| crystal | symmetry | system | theory | remark | result |
|---|---|---|---|---|---|
| ZnFeAuSe₃ | Cm | - | r2SCAN+rVV10 | - | heat of formation -0.35 eV per atom |
| Bi2Mg9Te6 | I213 | - | HSE06 hybrid DFT | - | theoretical smallest direct band-gap energy E_g,dir 2.00 eV |
| Au₄ZrO₄ | P2₁ | - | r2SCAN meta-GGA | - | heat of formation -1.21 eV per atom |
| SmFe4Al8 | P1 | - | r2SCAN meta-GGA | 4f moments left out; the magnetic order is undecided | total magnetic moment per atom 0.00 Bohr magnetons per atom |
| CsClO₄ | P4/n | - | HSE06 hybrid DFT | - | theoretical E_gap 7.82 eV |
| Li₄CaTeI₄ | P3m1 | - | r2SCAN meta-GGA | - | total magnetic moment per atom 0.00 Bohr magnetons per atom |
| Cs₂RbScF₆ | Fm3̄m | - | HSE06 hybrid DFT | - | theoretical E_gap 8.82 eV |
| CaSc₂Si₂ | Cmmm | - | r2SCAN meta-GGA | - | mass per unit volume 2.74 g cm⁻³; ΔE vs. competing phases 170 meV/atom; atomisation energy per atom 4.47 eV per atom; density of states at the Fermi level 0.58 per eV per atom |
| VCrGaN(011) surface | Pnma | - | r2SCAN meta-GGA | - | surface formation energy 1.48 J/m^2 |
| TaOsIr | Pnma | - | r2SCAN meta-GGA | - | compression modulus 324 GPa |
| Sc₄MoB₄O₃ | P3̄m1 | - | r2SCAN meta-GGA | - | shear modulus 148 GPa; Young's modulus (Y) 360 GPa |
| Sc2Ge2NF13 | P-1 | start: HSE06 | GW (G0W0 from HSE06) | - | theoretical E_gap 5.44 eV |